Calculations on cubic TiFeCoGe (F4̄3m, cubic) (fixed CrFeCoGe cell) with DFT (PBEsol) yield a θ_D from elastic constants of 496.9 K. With evGW@r2SCAN, we obtain for rhombohedral Sr₃Sb₂O₈ (R3̄m, rhombohedral) (under biaxial strain of +2% in the (0001) plane, other dimensions fixed) a theoretical bandgap energy of 5.59 eV. With r2SCAN meta-GGA, we obtain for tetragonal NbAu (P4/mmm, tetragonal) (under biaxial strain of -1% in the (001) plane) a V/N of 17.3 Å³/atom. With r2SCAN meta-GGA, we obtain for tetragonal LuAgOSe (P4/nmm, tetragonal) a hole effective mass m_h* harmonically averaged over directions of 0.601 m_e, a G_H of 40.98 GPa, a Hill Young's modulus E_H of 106.8 GPa, a stiffness matrix element C11 of 176.5 GPa and a stiffness matrix element C12 of 80.21 GPa.